DFT results

We ran r²SCAN on BaAuZn2Al (I4mm) and found that its electric field gradient Vzz at Au is -11.7 ×10²¹ V/m² and its Au quadrupolar asymmetry parameter ηQ is 0.00. We ran r2SCAN+rVV10 on Ca8AuBi5 (I-4) and found that its electric field gradient Vzz at Au is -4.63 ×10²¹ V/m², its Au quadrupolar asymmetry parameter ηQ is 0.00, its Au quadrupolar coupling constant CQ (absolute value) is 61.3 MHz and its highest Au NQR frequency is 30.6 MHz.